Computed values

Within HLE16, CdB2GeO6 (No. 148) (remark: doubtful) is found to have a hole effective mass mh* harmonically averaged over directions of 2.419 m_e.
Within PBEsol, CdPtSn2O6 (Cmmm) (at 1.5 GPa) is found to have a density of states N(E) averaged over approximately EF ± 0.2 eV of 0.073 states/eV per atom.
Within HSE06, Sn2Al3CoSc3 (No. 189) (with the lattice vectors of Sc3CoAl3Ge2) is found to have a density of states N(E) averaged over approximately EF ± 0.2 eV of 0.206 states/eV per atom.
Within r²SCAN, Sn2NaAgBr6 (No. 146) (with the lattice vectors of AgNaSn2Cl6) is found to have a minimum optical phonon frequency ω_min at the Γ point (imaginary modes negative) of 31.55 1/cm.
Within HSE03, GaCo2Y3 (No. 123) (remark: without LO-TO splitting) is found to have a highest optical phonon frequency at Γ of 181 1/cm.
Hf2PdSi2 (Immm) was studied in HSE06, where its density of states N(E) averaged over approximately EF ± 0.4 eV equals 0.408 states/eV per atom.
Zn2MgTe3 (No. 156) was studied in PBEsol, where its formation enthalpy equals -0.52 eV per atom.
HfSrP2O8 (No. 12) was studied in SOGGA (remark: doubtful), where its hole effective mass mh* harmonically averaged over directions equals 4.737 m_e.
ZrCuSi2 (P4/nmm) (on the lattice of ZrCuGe2) was studied in r²SCAN, where its minimum optical phonon frequency ω_min at the Γ point (imaginary modes negative) equals 127.6 1/cm.
TaLi3Te4 (No. 215) was studied in r²SCAN, where its CBM effective mass equals 1.33 m_e.
TiGeO4 (No. 65) was studied in rMS-RPBEl, where its theoretical minimum vertical band gap equals 1.546 eV.
When unstrained ZrO2 (phase not stated) is measured, the electronic permittivity is 4.8 (from refractive index squared) and the refractive index is 2.2 (average index). Within r²SCAN, polar orthorhombic ZrO2 (biaxially strained by -0.5% in the (010) plane) is found to have a minimum optical phonon frequency ω_min at the Γ point (imaginary modes negative) of 122.5 1/cm, an average high-frequency dielectric constant of 5.044 and a direction-averaged n(0) of 2.246.
Within AM05, Pt2CuNi3 (No. 12) (remark: doubtful: it includes the strain energy of another functional's geometry) is found to have an enthalpy of mixing ΔH_mix from the R-3m end members NiPt and NiCu of 15.92 meV/atom.
AgRhMo2 (No. 47) (with the lattice vectors of Mo2RhNi) was studied in PBEsol, where its density of states N(E) averaged over approximately EF ± 0.2 eV equals 0.736 states/eV per atom and its ⟨vF⟩ equals 4.251 10⁵ m/s.
Within r2SCAN+SOC, BiAlScLiO6 (No. 146) ([1-100] axis strained uniaxially by +1.5%) is found to have an energy difference ΔE with respect to the unstrained lattice of 1.434 meV/atom and a stress along the uniaxial loading direction (positive for tension) of 2.776 GPa.
In5P4As (Imm2) was studied in PBEsol, where its atomic volume equals 25.9 Å^3/atom.
Within MS1, AuPd3 (No. 139) (at 2 GPa) is found to have a density of states N(E) averaged over approximately EF ± 0.2 eV of 1.410 states/eV per atom and a ⟨vF⟩ of 2.670 10⁵ m/s.
Within HSE06, WAs2 (No. 12) ([010] axis strained uniaxially by +2%) is found to have a density of states N(E) averaged over approximately EF ± 0.2 eV of 0.247 states/eV per atom, an energy difference ΔE with respect to the unstrained lattice of 4.393 meV/atom and a stress along the uniaxial loading direction (positive for tension) of 3.971 GPa.
WRe2S2Se4 (Cm) was studied in PET-OMat-S+D3(BJ) (machine-learned potential), where its minimum optical phonon frequency ω_min at the Γ point (imaginary modes negative) equals 73.75 1/cm.
ordered BaYAgSe0.5S2.5 (No. 8) was studied in r²SCAN, where its atomic volume equals 25.3 Å^3/atom.
ordered Ba0.5Sr0.5AgGa (No. 164) was studied in HSE06, where its formation enthalpy equals -0.30 eV per atom.
ordered Sn0.5Ge0.5O2 (No. 109) was studied in PBE0, where its theoretical VBM–CBM gap equals 3.79 eV.
Within r²SCAN, Sn2Pb3CdSe6 (No. 6) (at 3 GPa) (remark: without LO-TO splitting) is found to have a highest optical phonon frequency at Γ of 171 1/cm.
Within r2SCAN+rVV10, ordered Hf0.75Ti0.25N (No. 47) is found to have a theoretical VBM–CBM gap of 0.00 eV.